[PET-OMat-S (machine-learned potential)] trigonal FeCoPtNi₉ (space group #156): formation energy from the elements = -0.04 eV atom⁻¹
[DFT (PBE)] MgCd2ZnS4 (space group Amm2): formation energy from the elements = -0.85 eV atom⁻¹
[PET-MAD-S 1.6 (machine-learned potential)] orthorhombic Sc₂InGaAl₂N₆ (space group #38): formation energy from the elements = -1.13 eV atom⁻¹
[DFT (PBEsol)] monoclinic Sr₂HfZrN₄ (space group #12): formation energy from the elements = -1.52 eV atom⁻¹
[DFT-LDA] TiZrCN (space group P4mm) (remark: doubtful: it includes the strain energy of another functional's geometry): formation energy from the elements = -1.64 eV atom⁻¹
[DFT (PBEsol)] cubic ordered Zn₀.₂₅Cd₀.₇₅Se (space group #215): formation energy from the elements = -0.52 eV atom⁻¹
[r2SCAN+D4] AgBiPCl (space group R3m), sheet, 1 layer (remark: doubtful: it includes the strain energy of another functional's geometry): formation energy from the elements = -0.13 eV atom⁻¹
[DFT (PBE)] rhombohedral CoAg (space group #166): formation energy from the elements = 0.43 eV atom⁻¹
[DFT-LDA] orthorhombic Sb₂Te₃ (space group #62) (remark: doubtful: it includes the strain energy of another functional's geometry): formation energy from the elements = -0.07 eV atom⁻¹; vs measured: Sb2Te3 (rhombohedral, R-3m): formation enthalpy = -56.5 kJ/mol, or -0.117 eV/atom (298 K)
[DFT (PBE)] FeTeSe (space group Pmn21): formation energy from the elements = -0.26 eV atom⁻¹
[rev-vdW-DF2] monoclinic Cs₆InAs₃ (space group #11) (remark: doubtful: it includes the strain energy of another functional's geometry): formation energy from the elements = -0.43 eV atom⁻¹
[PET-OMat-S (machine-learned potential)] rhombohedral Sn₃Se₅S (space group #146) (remark: doubtful: it includes the strain energy of another functional's geometry): formation energy from the elements = -0.33 eV atom⁻¹
[r2SCAN meta-GGA] orthorhombic W₂MoSi₆ (space group #21): formation energy from the elements = -0.30 eV atom⁻¹
[r2SCAN meta-GGA] orthorhombic GeCSi₄ (space group #20): formation energy from the elements = 0.10 eV atom⁻¹
[DFT (PBEsol)] rhombohedral CoNiSi₄ (space group #166) (remark: doubtful: it includes the strain energy of another functional's geometry): formation energy from the elements = -0.54 eV atom⁻¹
[MACE-MPA-0 (machine-learned potential)] MgZnRh4O8 (space group F-43m): formation energy from the elements = -1.22 eV atom⁻¹
[WC] hexagonal Cu₃Sn (space group #194) (remark: doubtful: it includes the strain energy of another functional's geometry): formation energy from the elements = 0.02 eV atom⁻¹; vs measured: Cu3Sn (phase not stated): formation enthalpy = -30.1 kJ/mol
[DFT (PBEsol)] orthorhombic Ta₃CN₂ (space group #38) (remark: doubtful: it includes the strain energy of another functional's geometry): formation energy from the elements = -1.02 eV atom⁻¹
[PET-OMat-S+D3(BJ) (machine-learned potential)] In5GaAs6 (space group Cm): formation energy from the elements = -0.18 eV atom⁻¹
[DFT (PBEsol)] BiSbSTe₂, 2D sheet: formation energy from the elements = -0.21 eV atom⁻¹
[DFT (PBEsol)] B2NP (space group P3m1) (remark: doubtful: it includes the strain energy of another functional's geometry): formation energy from the elements = -0.34 eV atom⁻¹
[DFT (PBEsol)] Fe2SbAsS2 (space group P-1): formation energy from the elements = -0.53 eV atom⁻¹
[r2SCAN meta-GGA] monoclinic Ba₂GeSe₂Te₂ (space group #11): formation energy from the elements = -1.45 eV atom⁻¹
[PET-MAD-S 1.6 (machine-learned potential)] Mo2S3Se (space group Cm), sheet, 1 layer (remark: doubtful: it includes the strain energy of another functional's geometry): formation energy from the elements = -0.92 eV atom⁻¹
[DFT (PBEsol)] Zr4AsP7 (space group Pm): formation energy from the elements = -1.06 eV atom⁻¹
[AM05] orthorhombic HfMoAs₂ (space group #44) (remark: doubtful: it includes the strain energy of another functional's geometry): formation energy from the elements = -0.67 eV atom⁻¹
[r2SCAN meta-GGA] tetragonal Mn₄Fe₈CoNi₃ (space group #107): formation energy from the elements = -0.06 eV atom⁻¹
[DFT (PBE)] hexagonal ZrWN₂ (space group #174) (remark: doubtful: it includes the strain energy of another functional's geometry): formation energy from the elements = -1.10 eV atom⁻¹
[WC] trigonal MgCd₂Te₃ (space group #156) (remark: doubtful: it includes the strain energy of another functional's geometry): formation energy from the elements = -0.53 eV atom⁻¹
[r2SCAN meta-GGA] tetragonal NaCuSe (space group #129): formation energy from the elements = -0.73 eV atom⁻¹
[PBE+D3(BJ)] rhombohedral Sb₂SSeTe (space group #160): formation energy from the elements = -0.25 eV atom⁻¹
[AM05] ilmenite-type MgGeO₃ (remark: doubtful: it includes the strain energy of another functional's geometry): formation energy from the elements = -2.11 eV atom⁻¹; vs measured: MgGeO3 (phase not stated): formation enthalpy = -1208.3 kJ/mol (298 K)